β-phase Si₃N₄ (0001) surface with areal densities of 6.0 NH₂/nm² and 6.0 NH/nm², band of the wag of NH2 bonded to two Si (mixed with the twist of NH2 bonded to two Si; one mode per cell) at the reacting site after the step N-H* + MoCl5 → N-MoCl4* + HCl, simulation cell of 1.5 nm² by r2SCAN+rVV10 (remark: the product may have lower forms) -> fraction of the band's vibrational character from the assigned motion 78 %